r2SCAN+rVV10 run on α-beryllium chloride finished: bulk modulus B0 = 14 GPa